Task: estimate the DFT-r2SCAN result for Ga2Pd4MgLa (R-3m).
Answer: shear modulus 29.8 GPa, Young's modulus 81.8 GPa, Poisson ratio 0.37, density 8.47 g/cm³, hydrostatic bulk modulus 106 GPa and universal anisotropy index 0.74

Task: estimate the DFT-r2SCAN result for Ti6RhGe2 (P-62m).
Answer: shear modulus 63.7 GPa, Young's modulus 165 GPa, Poisson ratio 0.30, density 6.08 g/cm³, hydrostatic bulk modulus 135 GPa and universal anisotropy index 0.94

Q: What does DFT-r2SCAN give for NiYSi2 (R-3m)?
A: The shear modulus is 73.0 GPa, the Young's modulus is 184 GPa, the Poisson ratio is 0.26, the density is 5.15 g/cm³, the hydrostatic bulk modulus is 124 GPa and the universal anisotropy index is 1.3.

Task: estimate the DFT-r2SCAN result for Mg2B24C (P-4n2).
Answer: shear modulus 208 GPa, Young's modulus 472 GPa, Poisson ratio 0.13, density 2.62 g/cm³, hydrostatic bulk modulus 215 GPa and universal anisotropy index 0.03

Task: estimate the DFT-r2SCAN result for dizirconium carbide (Zr2C) (R-3m).
Answer: shear modulus 65.1 GPa, Young's modulus 166 GPa, Poisson ratio 0.27, density 6.21 g/cm³, hydrostatic bulk modulus 121 GPa and universal anisotropy index 2.0

Experiment gives Mg(NO3)2·2H2O (P21/c) a density of 2.0256 g/cm³ (298 K).
Q: What does r2SCAN+rVV10 give for Mg(NO3)2·2H2O (P21/c)?
A: The shear modulus is 18.7 GPa, the Young's modulus is 45.6 GPa, the Poisson ratio is 0.22, the density is 2.16 g/cm³, the hydrostatic bulk modulus is 26.7 GPa and the universal anisotropy index is 0.78.

Q: What does DFT-r2SCAN give for Al8Mn4Lu (I4/mmm)?
A: The shear modulus is 85.2 GPa, the Young's modulus is 198 GPa, the Poisson ratio is 0.16, the density is 5.13 g/cm³, the hydrostatic bulk modulus is 97.7 GPa and the universal anisotropy index is 0.10.

Task: estimate the r2SCAN+U result for V5Mg8O16 (P1).
Answer: shear modulus 86.6 GPa, Young's modulus 221 GPa, Poisson ratio 0.28, density 3.98 g/cm³, hydrostatic bulk modulus 166 GPa and universal anisotropy index 0.27

Task: estimate the r2SCAN+rVV10 result for HfTe4Cl6 (P-1).
Answer: shear modulus 6.8 GPa, Young's modulus 18.1 GPa, Poisson ratio 0.33, density 4.46 g/cm³, hydrostatic bulk modulus 16.5 GPa and universal anisotropy index 4.6

Task: estimate the DFT-r2SCAN result for Pu2C3-type thorium sesquicarbide.
Answer: shear modulus 86.6 GPa, Young's modulus 218 GPa, Poisson ratio 0.26, density 10.6 g/cm³, hydrostatic bulk modulus 151 GPa and universal anisotropy index 0.03

Q: What does DFT-r2SCAN give for CuIrSr2N (P4/mmm)?
A: The shear modulus is 39.6 GPa, the Young's modulus is 101 GPa, the Poisson ratio is 0.28, the density is 6.81 g/cm³, the hydrostatic bulk modulus is 64.8 GPa and the universal anisotropy index is 3.1.

Task: estimate the DFT-r2SCAN result for Pt4Pd5Fe4 (I4/m).
Answer: shear modulus 72.7 GPa, Young's modulus 195 GPa, Poisson ratio 0.34, density 13.6 g/cm³, hydrostatic bulk modulus 204 GPa and universal anisotropy index 0.65

Q: What does DFT-r2SCAN give for SnZn5Y6 (Immm)?
A: The shear modulus is 38.3 GPa, the Young's modulus is 96.3 GPa, the Poisson ratio is 0.26, the density is 5.81 g/cm³, the hydrostatic bulk modulus is 65.7 GPa and the universal anisotropy index is 0.77.

Task: estimate the DFT-r2SCAN result for Ca4LaO(BO3)3 (Cm).
Answer: shear modulus 41.3 GPa, Young's modulus 109 GPa, Poisson ratio 0.32, density 3.51 g/cm³, hydrostatic bulk modulus 102 GPa and universal anisotropy index 0.21

Task: estimate the DFT-r2SCAN result for Zr2CO (C2/c).
Answer: shear modulus 124 GPa, Young's modulus 312 GPa, Poisson ratio 0.25, density 6.92 g/cm³, hydrostatic bulk modulus 212 GPa and universal anisotropy index 0.29

Q: What does r2SCAN+rVV10 give for CuSbTe (C2/m)?
A: The shear modulus is 13.0 GPa, the Young's modulus is 33.5 GPa, the Poisson ratio is 0.29, the density is 6.21 g/cm³, the hydrostatic bulk modulus is 22.6 GPa and the universal anisotropy index is 2.0.